Crystal & Space group & Method & Result \\
\hline
rhombohedral CaSnB2O6 & R-3, No. 148 & DFT (r2SCAN) & mean Ca Bader volume 11.9 Å^3; mean Sn Bader volume 9.6 Å^3; mean B Bader volume 1.5 Å^3; mean O Bader volume 14.3 Å^3 \\
cubic Ru3Ba2O9 & I23, No. 197 & DFT (r2SCAN) & mean Ba Bader volume 25.0 Å^3; mean Ru Bader volume 9.9 Å^3; mean O Bader volume 13.3 Å^3 \\
BaCu2Al & P63/mmc & DFT (r2SCAN) & mean Ba Bader volume 30.9 Å^3; mean Cu Bader volume 22.5 Å^3; mean Al Bader volume 16.0 Å^3 \\
monoclinic Mn2Fr3Cl8 & C2/m, No. 12 & r2SCAN+U+rVV10 & mean Fr Bader volume 42.2 Å^3; mean Mn Bader volume 13.0 Å^3; mean Cl Bader volume 35.1 Å^3 \\
tetragonal VAg2LiO4 & I-4, No. 82 & DFT (r2SCAN) & mean Li Bader volume 3.0 Å^3; mean Ag Bader volume 19.1 Å^3; mean V Bader volume 7.3 Å^3; mean O Bader volume 14.2 Å^3 \\
Mn5Ga2Al & I4/mmm & DFT (r2SCAN) & mean Mn Bader volume 13.8 Å^3; mean Ga Bader volume 15.4 Å^3; mean Al Bader volume 12.5 Å^3 \\
rhombohedral AuPd2Ca & R-3m, No. 166 & DFT (r2SCAN) & mean Ca Bader volume 13.8 Å^3; mean Pd Bader volume 20.2 Å^3; mean Au Bader volume 22.1 Å^3 \\
tetragonal Bi2Sr4N & I4/mmm, No. 139 & r2SCAN+rVV10 & mean Sr Bader volume 20.9 Å^3; mean Bi Bader volume 59.8 Å^3; mean N Bader volume 20.2 Å^3 \\